- NaCu₂VSe₄ in P4̄2m: HSE06 computed electronic band gap 1.67 eV
- Ba₃CdN₂O in P4/mmm, using the Ba₃CoN₂O cell parameters: HSE06 computed electronic band gap 0.95 eV
- CrCo₄ in I4/m: r²SCAN (remark: doubtful) computed electronic band gap 0.00 eV
- HP3-silicon disulfide, under biaxial strain of -1.6% in the (110) plane: HSE06 computed electronic band gap 4.15 eV
- K₂ThPbSeS₃ in Pm: DD-r2SCANH+SOC computed electronic band gap 3.11 eV
- W4Ru3 in R3m, on the lattice of W4Mo3: r2SCAN+D3(BJ)-ATM+SOC computed electronic band gap 0.00 eV
- Ba₄Zn₂Bi₃P in Cm: EV93 computed electronic band gap 0.58 eV
- Lu3ScN2O3 in Cm: HSE06 computed electronic band gap 3.22 eV
- Sc₂GaZr₃N₆ in C2/m: vdW-DF3-opt2 computed electronic band gap 0.00 eV
- YAlWO₆ in P312: HISS+SOC computed electronic band gap 5.27 eV
- Mg₂Cd₃S₃Se₂ in R3m: HSE06 computed electronic band gap 1.92 eV
- Pb₂CdSn₂S₅ in R3̄m: r2SCANh computed electronic band gap 0.76 eV
- CaZnSSe in P4̄m2: RS-DDH+SOC computed electronic band gap 3.08 eV
- Hf₂IClBr₄ in Pm: rev-vdW-DF2 computed electronic band gap 0.00 eV
- La₄Se₃SCl₄ in Pm, (001) in-plane biaxial strain of +2.4%, no out-of-plane cell relaxation: M08-HX computed electronic band gap 4.46 eV
- Ag₂O₃ (disilver trioxide) in Fdd2, under biaxial strain of -3% in the (100) plane: PBEsol+D3 computed electronic band gap 0.53 eV